Calculated properties

- stannite Cu2HgSnS4: LDA volume 20.2 Å³ per atom
- Rb2CaMgAs2 (No. 115): HSE06 calculated band gap 1.78 eV